When a CuInP2S6-type monolayer of CuBiP2S6 in its polar form (the polar form is taken with its dipole pointing up, doped by two symmetric gates, carriers at 300 K, atoms held fixed, steps are vacuum above minus below, each extrapolated to the plane midway between the outermost atoms) is calculated with PBEsol with spin-orbit coupling (remark: not checked against measurements), the potential step ΔV at 10×10¹³ cm⁻² hole doping is 296.0 mV, the potential step ΔV at 3×10¹³ cm⁻² hole doping is 278.1 mV, the potential step ΔV at 1×10¹³ cm⁻² hole doping is 267.6 mV, the electrostatic potential step Δφ in the undoped limit is 262.6 mV, the potential jump when doped with 1×10¹³ e⁻/cm² is 265.7 mV and the potential jump when doped with 3×10¹³ e⁻/cm² is 271.8 mV.